Computed values

Calculations on rhombohedral HNi<sub>2</sub>Pt<sub>2</sub> [R-3m, #166] with DFT-r2SCAN (remark: the magnetic order is undecided) yield a magnetic moment per atom of 0.29 μ_B/atom.